1. tetragonal TiBaO$_{3}$ (#99), Gd$_{Ba}$ defect: r2SCAN (remark: the perfect host is probably unstable at 0 K) nearest-neighbour distance d$_{NN}$ of Gd (neighbour: O), charge +1 2.34 Å, Gd off-site displacement, q = +1 0.47 Å
2. cubic In$_{2}$O$_{3}$, Gd$_{In}$ defect, on the 24d site with 6 O neighbours at a mean 2.19 Å: DD-RSH-CAM nearest-neighbour distance d$_{NN}$ of Gd (neighbour: O), charge 0 2.24 Å, Gd off-site displacement, q = 0 0.02 Å